First-principles data

Crystal; Space group; Case; Method; Remark; Result
P-3m1 Ta2C(01-11) grown on Fm-3m Ag(100); -; -; r2SCAN+rVV10; -; "work of separation 2.56 J m-2; minimum atom–atom distance between film and substrate 2.34 Å; ΔΦ (film relative to the substrate) 0.147 eV"
Cmcm Gd3NbO7(100) grown on F-43m YNiSb(110); -; -; r2SCAN+rVV10; -; "work of separation 1.39 J m-2; minimum atom–atom distance between film and substrate 2.22 Å"
Pna2_1 ZnGeN2(010) grown on Pna2_1 CdP2(100); -; -; r2SCAN+rVV10; -; "work of separation 1.39 J m-2; minimum atom–atom distance between film and substrate 1.71 Å; interface dipole Δ 0.633 eV"
MoSc on amorphous HfO2; -; -; DFT-r2SCAN; a learned potential made the glass; "metal work function after separation from the dielectric 3.17 eV; rigid work of separation 3.68 J m-2"
I4/mmm Pt2Si(100) grown on I-42m Cu2CdGeTe4(001); -; -; r2SCAN+rVV10; -; "minimum atom–atom distance between film and substrate 2.37 Å; interface dipole Δ 0.793 eV"
Ti(0001) on NaCl(110) (rock salt structure); -; -; r2SCAN+rVV10; this method failed a lab check: a work of adhesion's change between two substrates; "work of separation 0.890 J m-2; work of adhesion (limited to the metal's work of cohesion) 0.893 J m-2; contact angle (CA) 129 deg"
P-3m1 HfTe2(0001) on P43212 ZnP2(001); -; -; r2SCAN+rVV10; this method failed a lab check: work of separation; work of separation 0.320 J m-2
Re3Ti on amorphous Al2O3; -; -; DFT-r2SCAN; "a learned potential made the glass; this method failed a lab check: effective work function on HfO₂"; metal gate effective work function 3.91 eV
P-3m1 TiTe2(0001) grown on R-3m AgInO2(01-12); -; -; r2SCAN+rVV10; -; "minimum atom–atom distance between film and substrate 3.04 Å; interface dipole Δ -0.286 eV"
Cmcm La3TaO7(110) grown on Fd-3m Si(111), coincidence cell 2; -; -; r2SCAN+rVV10; -; minimum atom–atom distance between film and substrate 1.65 Å
Im-3 IrAs3(100) on an I4/mmm Sr3Ti2O7(001) substrate; -; -; r2SCAN+rVV10 with HSE06 band edges; -; "valence band offset Ev(film) − Ev(substrate) 3.31 eV; conduction band offset Ec(film) − Ec(substrate) 0.587 eV"
Fm-3m Al(100) on I-42m Cu2ZnSiTe4(001); -; -; r2SCAN+rVV10; this method failed a lab check: work of separation; work of separation 0.953 J m-2
Pnma Ni2Si(100) grown on I4/mcm W5Si3(110); -; -; r2SCAN+rVV10; -; "work of separation 4.71 J m-2; minimum atom–atom distance between film and substrate 2.16 Å; ΔΦ (film relative to the substrate) -0.0131 eV"
I4_1/amd Sn(101) grown on Fm-3m Au(111); -; -; r2SCAN+rVV10; -; "work of separation 1.69 J m-2; minimum atom–atom distance between film and substrate 2.70 Å; ΔΦ (film relative to the substrate) -1.10 eV"
orthorhombic Ta4Mo3Fe; Pmmm, No. 47; (1 1 1) slab; DFT-r2SCAN; -; electron work function 4.35 eV
RuAl(110) in contact with Li2O(111) (antifluorite structure); -; -; r2SCAN+rVV10 with HSE06 band edges; -; electron barrier height 4.27 eV